We ran ωB97M-V//ωB97X-D3(BJ) on the gas-phase dissociation SiH3(iPr-amd)⁻ → SiH2(iPr-amd)⁻ (rearranged) + H (iPr-amd: N,N'-diisopropylacetamidinato) (remark: not checked against measurements; the ion is at best metastable; a dipole-bound anion wouldn't show in this basis) and found that its fragmentation energy at 0 K is 1.59 eV.